formula  space group  method  compression modulus [GPa]
Ta3W2V  P4/mmm  SevenNet-l3i5 (machine-learned potential)  235
Zn2BC2  I4/mmm  PET-OMat-S (machine-learned potential)  129
Au2RhSc  I4/mmm  PBEsol  173
AlBaNiPd  R3m  PBEsol  58
BiPtSbZr6  P-6  HSE06  123
CuIn4P4Se  R3m  MACE-MPA-0 (machine-learned potential)  57
HfN3Zr2  P-6m2  PET-MAD-S 1.6 (machine-learned potential)  232
ordered YInSe0.5S2.5  P1  PBEsol  71
Ge4SeSn2Te5  P3m1  PET-MAD-S 1.6 (machine-learned potential)  28
AgCa2Ga  P4/mmm  PET-OMat-S (machine-learned potential)  39
Ge2Mo3V3  R32  MACE-MPA-0 (machine-learned potential)  191
BeHgTe4Zn2  I-4  PET-OMat-S (machine-learned potential)  43
CaN2SrZn  I4mm  SevenNet-l3i5 (machine-learned potential)  66
O3TiZr5  P31m  PBEsol  175
CaN4Si2Zn  I-4  PBEsol  162
HfOS2Zn  Cc  HSE06  115